## orthorhombic HfZrNbGeO8 (No. 16)
revTPSS results
calculated VBM–CBM gap: 0.00 eV

## InAlPSb (R3m), (11-20) surface, 4.3 Å film
DFT-PBEsol results
calculated VBM–CBM gap: 1.57 eV

## monoclinic ordered Bi2Se1.5Te1.5 (No. 10), two-dimensional structure, 1 layer
DFT-HSE06 results
calculated VBM–CBM gap: 1.44 eV

## LaCoSi, (100)-oriented slab, about 8 Å thick (on the ordered crystal's own axes), with Sn for the outermost Si
DFT-PBEsol results
calculated VBM–CBM gap: 0.00 eV

## monoclinic Bi2InSbTe6 (No. 8)
PBEsol+D3 results
calculated VBM–CBM gap: 0.00 eV

## tetragonal Sr2TiSnO6 (No. 87)
DFT (LDA) results
calculated VBM–CBM gap: 3.02 eV

## orthorhombic ordered Sn0.5Ge0.5O2 (No. 47)
DFT-PBEsol results
calculated VBM–CBM gap: 0.70 eV

## Cs6O2ICl (P-6m2), (11-20) surface, 8.1 Å film
SCAN results
calculated VBM–CBM gap: 1.77 eV

## rhombohedral ordered In0.6Ga0.2Al0.2P (No. 160)
HSE03 results
calculated VBM–CBM gap: 1.46 eV

## MgZr2O5 (Cmcm)
HSE06@PBE results
calculated VBM–CBM gap: 6.44 eV

## (001) monoclinic AgCu6 surface (No. 12), 11.5 Å film
DFT (LDA) results
calculated VBM–CBM gap: 0.00 eV

## 2H-CuScO2
DFT-PBEsol results
calculated VBM–CBM gap: 2.34 eV
measured: CuScO2 (phase not stated): optical gap = 3.3 eV

## (11-20) trigonal AlBN2 surface (No. 156), 7.1 Å film
HSE06@PBE results
calculated VBM–CBM gap: 3.63 eV

## hexagonal ordered Sn0.5Ge0.5 (No. 187)
DFT (LDA) results
calculated VBM–CBM gap: 0.00 eV

## GeSi7 (Pmm2)
revPBE results
calculated VBM–CBM gap: 0.58 eV

## H4NBr (P-43m), (110) surface, 5.6 Å film
PBE0@PBE results
calculated VBM–CBM gap: 5.71 eV